[PBEsol] BaHfP2 in R-3m, (11-20) surface, 5.8 Å film: surface formation energy = 1.06 J/m²
[AM05] NbW4Mo5 intermetallic in #123, (110) facet, 8.9 Å thick (remark: doubtful: it includes the strain energy of another functional's geometry): surface formation energy = 3.39 J/m²